LAK on r2SCAN geometries run on amorphous InGaZnO4 of low density (5.24 g/cm³), Ga atom (bonded to 4 O; 3.52 Å from the defect) at an O vacancy holding one H (charge +1; as H on metal; the missing O was bonded to 1 In, 1 Ga and 1 Zn; nearest metals Ga at 1.6 Å, Zn at 2.1 Å, In at 2.5 Å, Zn at 3.0 Å and In at 3.6 Å) (remark: such values missed their lab check; a learned potential made the glass) finished: nuclear quadrupole coupling constant C_Q of ⁷¹Ga = 11.0 MHz
LAK on r2SCAN geometries run on In-Ga-Zn oxide (amorphous, 1:4:1 metal atomic ratio), Ga atom (bonded to 5 O at 1.84 to 2.04 Å), defect-free, quenched sample 1 (remark: such values missed their lab check; a learned potential made the glass) finished: nuclear quadrupole coupling constant C_Q of ⁷¹Ga = 24.3 MHz